At the HSE06 level, MnGa2S3O [P1] shows an average distance between O and its 3 nearest neighbours of 1.933 Å. At the PBEsol level, monoclinic WAlO4 (tungsten aluminum oxide) [P2_1/c, No. 14] shows an average distance between O and its 3 nearest neighbours of 1.942 Å.